Within r²SCAN, the (411) surface of Ni8Mo (I4/mmm) is found to have a WF of 4.76 eV.
Within r²SCAN, the (100) surface of Ba3Ag3Cd8 (Immm) is found to have a WF of 3.22 eV.
The (11-2) surface of Ti3MgLa4O12 (P-1) was studied in r²SCAN, where its WF equals 2.77 eV.
Within r2SCAN+rVV10, the (102) surface of InZr3 (P4/mmm) is found to have a WF of 4.30 eV.
The (01-1) surface of BiHg8 (P-1) was studied in r2SCAN+rVV10, where its WF equals 4.29 eV.
Within r²SCAN, the (210) surface of HfSb (P2_13) is found to have a WF of 4.39 eV.
The (10-1) surface of AgRhNd2 (P2_1/m) was studied in r²SCAN, where its WF equals 3.15 eV.
The (0001) surface of Zr2CS MAX phase (P6_3/mmc) was studied in r²SCAN, where its WF equals 5.11 eV.